Task: estimate the DFT (r2SCAN) result for a (10-1)-oriented Zn₂Ca₂P₃ surface (C2/m, monoclinic).
Answer: ionization potential (IP) 3.6 eV

Q: What does DFT (r2SCAN) give for Ta2Co3Si (P63/mmc)?
A: The calculated bandgap energy is 0.0 eV.